Calculations on the monocation [RuI(H₂O)₅]⁺ in water solution (octahedrally coordinated, singlet spin state) with B3LYP-D4/C-PCM with no outer waters yield a O-H bond length of the most positive H of 0.972 Å, a zero-point energy of 332.5 kJ/mol and a coordination number of Ru of 6.
Calculations on [Ru(C₂H₅O₇P₂)(OH)(H₂O)₂] (solvent: water) (octahedral, triplet, ligand bound by 1 alcohol O and 2 phosphoryl O, protonated at phosphoryl O ×2; ligand, in any protonation state: 1-hydroxyethane-1,1-diphosphonate) with B3LYP-D4/C-PCM with no outer waters yield a O-H bond length of the most positive H of 0.975 Å, a zero-point energy of 424.6 kJ/mol and a coordination number of Ru of 6.